First-principles data

With HSE06, we obtain for Pb3SnS2Se2 in Pmm2 (under uniaxial strain of +1.5% in the [100] direction) a longest Pb bond length in the first coordination shell of 3.180 Å.

Calculations on Pb2SnS3 in Pmmn (-1% isotropic strain within the (001) plane) with HSE06 yield a longest Pb bond length in the first coordination shell of 3.329 Å and a lattice strain Δd/d_0 of the (001) planes of 0.073 %.